sodium scandium hafnium oxide NaScHf2O6 [Pmm2], under an applied pressure of 4.5 GPa; DFT (PBEsol); computed direct band gap: 3.538 eV